Simulation summary

When orthorhombic holmium manganite is calculated with r²SCAN+U, the bulk-to-shear modulus ratio is 2.24, the longitudinal wave speed c_L is 6.00 km s⁻¹, the v_t is 3.18 km s⁻¹, the mean acoustic wave velocity is 3.55 km s⁻¹, the Debye temperature θ_D is 472 K and the κ_min is 1.4 W/(m K).

When monoclinic La3Au2In4 (space group C2/m) is calculated with r²SCAN (remark: metallic, and in good metals electrons carry most of the heat), the bulk-to-shear modulus ratio is 1.89, the longitudinal wave speed c_L is 3.60 km s⁻¹, the v_t is 2.00 km s⁻¹, the mean acoustic wave velocity is 2.23 km s⁻¹, the Debye temperature θ_D is 222 K and the κ_min is 0.47 W/(m K).

When GdScGe2O7 (space group C2) is calculated with r²SCAN, the bulk-to-shear modulus ratio is 3.02, the longitudinal wave speed c_L is 6.02 km s⁻¹, the v_t is 2.88 km s⁻¹, the mean acoustic wave velocity is 3.24 km s⁻¹, the Debye temperature θ_D is 408 K and the κ_min is 1.2 W/(m K).

We ran r²SCAN+U on orthorhombic LaCoB3O7 (space group Cmme) and found that its bulk-to-shear modulus ratio is 1.76, its longitudinal wave speed c_L is 8.37 km s⁻¹, its v_t is 4.75 km s⁻¹, its mean acoustic wave velocity is 5.29 km s⁻¹, its Debye temperature θ_D is 750 K and its κ_min is 2.3 W/(m K).

We ran r²SCAN on Y2NiAu3Al4 (space group P-4m2) (remark: metallic, and in good metals electrons carry most of the heat) and found that its bulk-to-shear modulus ratio is 2.98, its longitudinal wave speed c_L is 4.45 km s⁻¹, its v_t is 2.14 km s⁻¹, its mean acoustic wave velocity is 2.41 km s⁻¹, its Debye temperature θ_D is 270 K and its κ_min is 0.69 W/(m K).

We ran r²SCAN+rVV10 on Sr5Bi3 (space group P63/mcm) (remark: metallic, and in good metals electrons carry most of the heat) and found that its bulk-to-shear modulus ratio is 1.42, its longitudinal wave speed c_L is 3.22 km s⁻¹, its v_t is 1.94 km s⁻¹, its mean acoustic wave velocity is 2.14 km s⁻¹, its Debye temperature θ_D is 190 K and its κ_min is 0.35 W/(m K).

We ran r²SCAN on CuPd2S4 (space group Fd-3m) (remark: metallic, and in good metals electrons carry most of the heat) and found that its bulk-to-shear modulus ratio is 3.38, its longitudinal wave speed c_L is 5.15 km s⁻¹, its v_t is 2.37 km s⁻¹, its mean acoustic wave velocity is 2.67 km s⁻¹, its Debye temperature θ_D is 306 K and its κ_min is 0.82 W/(m K).

We ran r²SCAN+rVV10 on orthorhombic ordered La2Se0.5S2.5 (space group Immm) and found that its bulk-to-shear modulus ratio is 2.49, its longitudinal wave speed c_L is 4.70 km s⁻¹, its v_t is 2.40 km s⁻¹, its mean acoustic wave velocity is 2.69 km s⁻¹, its Debye temperature θ_D is 262 K and its κ_min is 0.56 W/(m K).